DFT results

A surface Mo atom (bonded to 10 Mo, and to 2 C and Mg of the adsorbate; 0.2 Å above the adsorbate-free surface's top heavy atom; one of 2 alike) beside intact adsorbed MgCp2 on bare Mo(110) (coverage 0.89 per nm²) was studied in RPBE ΔSCF on r2SCAN+rVV10 geometries (remark: its lab check passed, but had no case like this; partly dissociated, with a bond stretched by over 18%), where its Mo 3d5/2 BE (vs. E$_{F}$, one-point calibration to experiment) equals 227.77 eV and its XPS chemical shift of Mo 3d5/2 from the substrate component equals -0.13 eV.